Computed values

At the r2SCAN meta-GGA level, Na4Ga3Ge3O12Cl sodalite shows a largest longitudinal piezoelectric stress constant of 0.21 C m⁻², a largest longitudinal piezoelectric charge coefficient of 3.9 pC/N, a largest shear component of the piezoelectric strain tensor of 6.7 pC/N, an absolute value of the hydrostatic piezoelectric charge coefficient of 0.0 pC/N, a maximum longitudinal piezoelectric voltage coefficient of 77.5 mV m/N and a maximum piezoelectric coupling k² for the thickness mode of 0.9 %. At the r2SCAN+rVV10 and r2SCAN level, ε-GaSe shows a largest longitudinal piezoelectric stress constant of 0.15 C m⁻², a largest longitudinal piezoelectric charge coefficient of 2.0 pC/N, a largest shear component of the piezoelectric strain tensor of 3.9 pC/N, an absolute value of the hydrostatic piezoelectric charge coefficient of 0.0 pC/N, a maximum longitudinal piezoelectric voltage coefficient of 21.1 mV m/N and a maximum piezoelectric coupling k² for the thickness mode of 0.2 %. According to r2SCAN meta-GGA, CaZn3F8 in Cm has a largest longitudinal piezoelectric stress constant of 0.96 C m⁻², a largest longitudinal piezoelectric charge coefficient of 10.0 pC/N, a largest shear component of the piezoelectric strain tensor of 11.4 pC/N, an absolute value of the hydrostatic piezoelectric charge coefficient of 7.0 pC/N, a maximum longitudinal piezoelectric voltage coefficient of 113 mV m/N and a maximum piezoelectric coupling k² for the thickness mode of 8.8 %. At the r2SCAN meta-GGA level, NaSb3F10 in P63 shows a largest longitudinal piezoelectric stress constant of 0.65 C m⁻², a largest longitudinal piezoelectric charge coefficient of 27.9 pC/N, a largest shear component of the piezoelectric strain tensor of 28.1 pC/N, an absolute value of the hydrostatic piezoelectric charge coefficient of 24.2 pC/N, a maximum longitudinal piezoelectric voltage coefficient of 458 mV m/N and a maximum piezoelectric coupling k² for the thickness mode of 28.4 %. According to r2SCAN meta-GGA, Hf2Pd2InSb in I-42d has a largest longitudinal piezoelectric stress constant of 0.13 C m⁻², a largest longitudinal piezoelectric charge coefficient of 0.9 pC/N, a largest shear component of the piezoelectric strain tensor of 1.7 pC/N, an absolute value of the hydrostatic piezoelectric charge coefficient of 0.0 pC/N, a maximum longitudinal piezoelectric voltage coefficient of 4.7 mV m/N and a maximum piezoelectric coupling k² for the thickness mode of 0.0 %. According to r2SCAN meta-GGA, cubic spinel CuIn5S8 has a largest longitudinal piezoelectric stress constant of 0.04 C m⁻², a largest longitudinal piezoelectric charge coefficient of 0.5 pC/N, a largest shear component of the piezoelectric strain tensor of 0.9 pC/N, an absolute value of the hydrostatic piezoelectric charge coefficient of 0.0 pC/N, a maximum longitudinal piezoelectric voltage coefficient of 4.4 mV m/N and a maximum piezoelectric coupling k² for the thickness mode of 0.0 %. According to r2SCAN+U and HSE06, VO2 in P1 has a largest longitudinal piezoelectric stress constant of 1.72 C m⁻², a largest longitudinal piezoelectric charge coefficient of 8.4 pC/N, a largest shear component of the piezoelectric strain tensor of 13.2 pC/N, an absolute value of the hydrostatic piezoelectric charge coefficient of 6.7 pC/N, a maximum longitudinal piezoelectric voltage coefficient of 27.8 mV m/N and a maximum piezoelectric coupling k² for the thickness mode of 3.8 %. At the r2SCAN meta-GGA level, SiBPN4 in R3 shows a largest longitudinal piezoelectric stress constant of 0.20 C m⁻², a largest longitudinal piezoelectric charge coefficient of 1.1 pC/N, a largest shear component of the piezoelectric strain tensor of 2.6 pC/N, an absolute value of the hydrostatic piezoelectric charge coefficient of 0.3 pC/N, a maximum longitudinal piezoelectric voltage coefficient of 19.7 mV m/N and a maximum piezoelectric coupling k² for the thickness mode of 0.2 %. At the r2SCAN+U and HSE06 level, NiTiO3 in R3c shows a largest longitudinal piezoelectric stress constant of 2.75 C m⁻², a largest longitudinal piezoelectric charge coefficient of 16.0 pC/N, a largest shear component of the piezoelectric strain tensor of 32.4 pC/N, an absolute value of the hydrostatic piezoelectric charge coefficient of 5.3 pC/N, a maximum longitudinal piezoelectric voltage coefficient of 65.9 mV m/N and a maximum piezoelectric coupling k² for the thickness mode of 12.0 %. According to r2SCAN meta-GGA, TiIrZnAl in F-43m has a largest longitudinal piezoelectric stress constant of 0.65 C m⁻², a largest longitudinal piezoelectric charge coefficient of 2.7 pC/N, a largest shear component of the piezoelectric strain tensor of 4.7 pC/N, an absolute value of the hydrostatic piezoelectric charge coefficient of 0.0 pC/N, a maximum longitudinal piezoelectric voltage coefficient of 5.8 mV m/N and a maximum piezoelectric coupling k² for the thickness mode of 0.3 %. At the r2SCAN+rVV10 and r2SCAN level, MgBeSn2As4 in I-4 shows a largest longitudinal piezoelectric stress constant of 0.03 C m⁻², a largest longitudinal piezoelectric charge coefficient of 0.6 pC/N, a largest shear component of the piezoelectric strain tensor of 2.0 pC/N, an absolute value of the hydrostatic piezoelectric charge coefficient of 0.0 pC/N, a maximum longitudinal piezoelectric voltage coefficient of 5.0 mV m/N and a maximum piezoelectric coupling k² for the thickness mode of 0.0 %. At the r2SCAN meta-GGA level, Bi3TiSbO9 in P21 shows a largest longitudinal piezoelectric stress constant of 4.47 C m⁻², a largest longitudinal piezoelectric charge coefficient of 24.1 pC/N, a largest shear component of the piezoelectric strain tensor of 23.2 pC/N, an absolute value of the hydrostatic piezoelectric charge coefficient of 41.8 pC/N, a maximum longitudinal piezoelectric voltage coefficient of 38.4 mV m/N and a maximum piezoelectric coupling k² for the thickness mode of 20.4 %. At the r2SCAN meta-GGA level, LaMoN3 in R3c shows a largest longitudinal piezoelectric stress constant of 5.95 C m⁻², a largest longitudinal piezoelectric charge coefficient of 140 pC/N, a largest shear component of the piezoelectric strain tensor of 287 pC/N, an absolute value of the hydrostatic piezoelectric charge coefficient of 18.1 pC/N, a maximum longitudinal piezoelectric voltage coefficient of 97.3 mV m/N and a maximum piezoelectric coupling k² for the thickness mode of 30.2 %. According to r2SCAN meta-GGA, BeTe in F-43m has a largest longitudinal piezoelectric stress constant of 0.29 C m⁻², a largest longitudinal piezoelectric charge coefficient of 2.7 pC/N, a largest shear component of the piezoelectric strain tensor of 4.8 pC/N, an absolute value of the hydrostatic piezoelectric charge coefficient of 0.0 pC/N, a maximum longitudinal piezoelectric voltage coefficient of 37.3 mV m/N and a maximum piezoelectric coupling k² for the thickness mode of 0.9 %. According to r2SCAN and PBEsol+U, PdPt2F9 in C2 has a largest longitudinal piezoelectric stress constant of 0.49 C m⁻², a maximum piezoelectric coupling k² for the thickness mode of 3.0 % and a maximum effective transverse piezoelectric stress constant of a clamped thin film of 1.71 C m⁻². At the r2SCAN+rVV10 and r2SCAN level, ordered InAs0.25P0.75 in Amm2 shows a largest longitudinal piezoelectric stress constant of 0.01 C m⁻², a largest longitudinal piezoelectric charge coefficient of 0.1 pC/N, a largest shear component of the piezoelectric strain tensor of 0.2 pC/N, an absolute value of the hydrostatic piezoelectric charge coefficient of 0.0 pC/N, a maximum longitudinal piezoelectric voltage coefficient of 1.1 mV m/N and a maximum piezoelectric coupling k² for the thickness mode of 0.0 %. At the r2SCAN meta-GGA level, Ga5As2PS3 in Pmm2 shows a largest longitudinal piezoelectric stress constant of 0.28 C m⁻², a largest longitudinal piezoelectric charge coefficient of 2.9 pC/N, a largest shear component of the piezoelectric strain tensor of 6.3 pC/N, an absolute value of the hydrostatic piezoelectric charge coefficient of 0.5 pC/N, a maximum longitudinal piezoelectric voltage coefficient of 27.8 mV m/N and a maximum piezoelectric coupling k² for the thickness mode of 0.6 %. According to r2SCAN+U and HSE06, MoO(PO4) in Cc has a largest longitudinal piezoelectric stress constant of 1.92 C m⁻², a largest longitudinal piezoelectric charge coefficient of 19.9 pC/N, a largest shear component of the piezoelectric strain tensor of 19.6 pC/N, an absolute value of the hydrostatic piezoelectric charge coefficient of 10.4 pC/N, a maximum longitudinal piezoelectric voltage coefficient of 168 mV m/N and a maximum piezoelectric coupling k² for the thickness mode of 29.9 %. According to r2SCAN meta-GGA, NaSiBO4 in P63 has a largest longitudinal piezoelectric stress constant of 0.50 C m⁻², a largest longitudinal piezoelectric charge coefficient of 3.0 pC/N, a largest shear component of the piezoelectric strain tensor of 3.0 pC/N, an absolute value of the hydrostatic piezoelectric charge coefficient of 1.8 pC/N, a maximum longitudinal piezoelectric voltage coefficient of 49.3 mV m/N and a maximum piezoelectric coupling k² for the thickness mode of 2.3 %. At the r2SCAN+U and HSE06 level, MgFeCrO4 in P4122 shows a largest longitudinal piezoelectric stress constant of 0.00 C m⁻², a largest longitudinal piezoelectric charge coefficient of 0.0 pC/N, a largest shear component of the piezoelectric strain tensor of 0.3 pC/N, an absolute value of the hydrostatic piezoelectric charge coefficient of 0.0 pC/N, a maximum longitudinal piezoelectric voltage coefficient of 0.0 mV m/N and a maximum piezoelectric coupling k² for the thickness mode of 0.0 %. According to r2SCAN meta-GGA, Cu2B2SeS3 in C2 has a largest longitudinal piezoelectric stress constant of 0.13 C m⁻², a largest longitudinal piezoelectric charge coefficient of 0.8 pC/N, a largest shear component of the piezoelectric strain tensor of 2.4 pC/N, an absolute value of the hydrostatic piezoelectric charge coefficient of 0.2 pC/N, a maximum longitudinal piezoelectric voltage coefficient of 9.1 mV m/N and a maximum piezoelectric coupling k² for the thickness mode of 0.1 %. According to r2SCAN meta-GGA, high-temperature BaGeO3 has a largest longitudinal piezoelectric stress constant of 0.08 C m⁻², a largest longitudinal piezoelectric charge coefficient of 1.1 pC/N, a largest shear component of the piezoelectric strain tensor of 4.1 pC/N, an absolute value of the hydrostatic piezoelectric charge coefficient of 0.0 pC/N, a maximum longitudinal piezoelectric voltage coefficient of 10.9 mV m/N and a maximum piezoelectric coupling k² for the thickness mode of 0.1 %. According to r2SCAN and PBEsol+U, Zn2Fe2OTe3 in P-4m2 has a largest longitudinal piezoelectric stress constant of 0.18 C m⁻², a largest longitudinal piezoelectric charge coefficient of 4.3 pC/N, a largest shear component of the piezoelectric strain tensor of 18.7 pC/N, an absolute value of the hydrostatic piezoelectric charge coefficient of 0.0 pC/N, a maximum longitudinal piezoelectric voltage coefficient of 25.2 mV m/N and a maximum piezoelectric coupling k² for the thickness mode of 0.2 %. At the r2SCAN meta-GGA level, ZnGeO3 in Amm2 shows a largest longitudinal piezoelectric stress constant of 0.31 C m⁻², a largest longitudinal piezoelectric charge coefficient of 3.0 pC/N, a largest shear component of the piezoelectric strain tensor of 3.9 pC/N, an absolute value of the hydrostatic piezoelectric charge coefficient of 3.4 pC/N, a maximum longitudinal piezoelectric voltage coefficient of 58.1 mV m/N and a maximum piezoelectric coupling k² for the thickness mode of 2.0 %.